compound	case	theory	remark	C_Q(⁷¹Ga) [MHz]
amorphous ternary oxide containing indium and gallium in a mole ratio of 1 to 5	Ga atom (bonded to 4 O; to 5 O without the defect; 2.64 Å from the defect) at an O vacancy with two H 4.0 and 5.8 Å away (charge +2; as one H on metal and a hydroxyl; the missing O was bonded to 3 Ga; the metals nearest to the vacant site are Ga at 2.1 Å, Ga at 2.2 Å, Ga at 2.6 Å, Ga at 2.8 Å and Ga at 3.0 Å)	HSE06 on r²SCAN geometries	such values missed their lab check; a learned potential made the glass; includes a lasting rearrangement of the glass	24.2
a-Ga$_{2}$O$_{3}$	Ga atom (bonded to 4 O at 1.85 to 1.87 Å), defect-free, melt-quenched sample 8	r²SCAN with semicore states	such values missed their lab check; a learned potential made the glass	13.8